DFT results

With r²SCAN-D4/SMD//B3LYP-D4, we obtain for Si(OH)3–OSiH3 + H2O (aqueous Si–O cleavage, SiO2 cluster model) (extra explicit H2O: 2, medium: pure water, path: associative, not the lowest found) (remark: this method missed its lab check) a Gibbs energy barrier at 25 °C (largest rise from the reactants or any minimum reached first) of 80.3 kJ/mol.

Calculations on In interstitial in a-Ta36Si14N50 (seeded in the largest open-volume sites and relaxed, site-averaged) with PBEsol on r²SCAN geometries (remark: the same calculation in r2SCAN missed its lab check; a learned potential made the glass; other atoms move most in some hops; the glass settled further at some sites; single hops understate the barrier to diffusion) yield a barrier of the easiest single hop of 1.90 eV and a solution energy at the easiest hop's saddle (against bulk In) of 3.08 eV.

With rev-vdW-DF2//r²SCAN+rVV10, we obtain for the reaction ZrI3* + F* → Zr vacancy + ZrFI3(g) at a top Zr atom (originally bonded to already come out onto the surface, 6.4 Å from its site, and has 6 F) on fluorinated monoclinic ZrO2(-111), with 18.0 F per nm² (in a rebuilt form of the surface, 1.33 nm² cell) (remark: not checked against measurements; the surface has many rebuilt forms, and lower ones may exist; the surface is metastable, as it has a lower form) a desorption energy of the etch product of 1.88 eV.

Calculations on an O atom (bonded to 2 In and 1 Ga; 3.66 Å from the defect) at interstitial H (charge +1; as a hydroxyl; nearest metals In at 2.6 Å, In at 2.7 Å, Ga at 2.8 Å, In at 2.8 Å and Ga at 2.9 Å) in amorphous indium gallium oxide with an atomic In:Ga ratio of 1:1 with r²SCAN (remark: not checked against measurements; a learned potential made the glass; without the cell's charged background, about 0.2 eV higher per unit of positive charge; with the core hole its sign may differ) yield an initial-state O 1s binding-energy shift (relative to its element's mean in the defect-free film) of -0.26 eV and an initial-state O 1s binding-energy shift (relative to the same atom without the defect) of 0.20 eV.